crystal; space group; system; method; result
Na₂Li₂Ca₈BiSb₃O₄(110) surface; Pmmm; -; r2SCAN+rVV10; ionization potential (IP) 2.32 eV
PaIrSn; F4̄3m; -; r2SCAN meta-GGA; "calculated density 12.55 g/cm³; energy relative to competing phases 0 meV per atom; cohesion energy 6.35 eV atom⁻¹"
Gd2O3; R-3c; (10-14) surface; r2SCAN meta-GGA; surface energy σ 1.29 J/m^2
MgNiO2; P4/mmm; temperature: 300, grain: 20; r2SCAN+U; "Γ_4ph/Γ_total of heat-carrying phonons at 300 K (r2SCAN+U, BTE) 7.2 %; phonon mean free path at 50% cumulative lattice thermal conductivity at 300 K (BTE, r2SCAN+U) 288.3 nm"
ZnGa₂GeN₄; I4̄; temperature: 300, grain: 20; r2SCAN meta-GGA; "highest principal lattice thermal conductivity (LTC) at 300 K from an r2SCAN phonon BTE calculation 87.98 W/m·K; κ_L (avg., isotopically pure, 300 K, r2SCAN-BTE) 98.04 W/m·K; 4-phonon to total scattering rate ratio for heat-carrying modes (phonon BTE, r2SCAN, 300 K) 3.3 %; phonon mean free path at 50% cumulative lattice thermal conductivity at 300 K (BTE, r2SCAN) 374.3 nm; κ_ph,a (300 K, r2SCAN BTE) 87.98 W/m·K; κ_L along b at 300 K (r2SCAN, phonon BTE) 87.98 W/m·K"
Zn₂BeSe₃(312) surface; Imm2; -; r2SCAN+rVV10; surface energy σ 0.59 J/m^2
Y₃InTe₆; Cmc2₁; temperature: 900, bands: hse06, carriers: holes, doping: 19; strained cells' stresses (r2SCAN); longitudinal (P-wave) modulus fed into AMSET 70 GPa
Ta3W2Al; P4/mmm; -; r2SCAN meta-GGA; cell volume per atom 16.8 A^3/atom
LiAuIn; P6₃/mmc; -; r2SCAN meta-GGA; E_form -0.49 eV atom⁻¹
AgAuSiSe₃; Cc; -; HSE06 hybrid DFT; calculated smallest valence-to-conduction band separation at the same k-point 2.41 eV
LiCa₆In₂O₆; I4/mmm; -; a learned potential, harmonic, on a structure that the potential relaxed and DFT didn't; "lowest Γ-point optical phonon frequency from a machine-learned potential (negative if imaginary) 54 cm-1; ML-potential frequency of the top Gamma-point phonon excluding the LO shift 534 cm-1; lowest phonon frequency at cell-doubling wavevectors from a machine-learning potential (negative if imaginary) -21 cm-1; frequency of the most unstable phonon mode with a machine-learned interatomic potential (negative, or 0 if all modes are stable) -21 cm-1; highest phonon frequency from a machine-learned interatomic potential 536 cm-1"
Bi₂(SeO₃)₂(SeO₄); C2/c; -; HSE06 hybrid DFT; calculated band gap 5.10 eV
Ac₂BeO₄; P2₁/c; -; r2SCAN meta-GGA; "calculated density 9.10 g/cm³; cohesion energy 6.59 eV atom⁻¹"
AlHF₂; C2/c; -; r2SCAN meta-GGA; "G-modulus 57 GPa; Young's modulus E 117 GPa"
NbTeS₄; Cmc2₁; -; vdW-DF3-opt2; net magnetization 0.00 μ_B/atom
LiTaI₆; R3̄; temperature: 900, bands: hse06, carriers: holes, doping: 19; AMSET without the carriers' screening of phonons (r2SCAN's bands fitted to HSE06's, with spin-orbit coupling); "Seebeck coefficient calculated with AMSET at 900 K and a hole concentration of 10¹⁹ cm⁻³ 417 μV K⁻¹; (S²σ)_max for hole doping (AMSET, T = 900 K) 4.9 μW/(cm K²); maximum p-type power factor along the best axis at 900 K from AMSET 5.1 μW/(cm K²); ratio of the maximum p-type power factor along the best axis to the worst-axis power factor at the same carrier concentration (AMSET, 900 K) 1.0; peak p-type ZT at 900 K with an assumed lattice thermal conductivity 0.34"
Ti8N7; Fmmm; -; r2SCAN meta-GGA; bulk modulus B 263 GPa
K₂IrTaO₆; Fm3̄m; -; r2SCAN meta-GGA; cell volume per atom 12.2 A^3/atom
Zr₅Fe₂₄; I4̄3m; -; r2SCAN meta-GGA; E_form -0.01 eV atom⁻¹
BaNbO₂N; P4mm; gap: G0W0; the Bethe-Salpeter equation (on r2SCAN's bands); "BSE binding energy of the lowest singlet exciton 0.301 eV; energy difference ΔE between the lowest bright exciton and the lowest singlet state 175 meV; energy spacing from the lowest singlet exciton (S_1) to the first nondark one 175 meV; total oscillator strength f_tot of the first bright exciton 0.32 per nm³; f_osc (first bright exciton, optimal polarization) 0.5 per nm³; singlet–triplet energy gap ΔE_ST 43.5 meV"
Au₂Hg(101) surface; Immm; -; r2SCAN+rVV10; surface energy σ 0.81 J/m^2
Hg2Se; Cmcm; (100) surface; r2SCAN+D4; ionization potential (IP) 5.69 eV
AcCrS₃; Pnma; -; a calculation of effective masses (r2SCAN on HSE06's structure, without spin-orbit coupling); "lightest principal electron mass 0.56 m_e; maximum directional electron effective mass 1.82 m_e; DOS effective mass of electrons m_de 0.94 m_e; energy separation to the next conduction band at the CBM 0.26 eV; minimum interband spacing to the next-higher band over near-edge electron states 0.06 eV; energy of the lowest opposite-spin conduction state above the conduction band minimum 0.00 eV"
HgZn₂Be₇Te₁₀(101) surface; P4̄m2; -; r2SCAN+rVV10; surface energy σ 0.55 J/m^2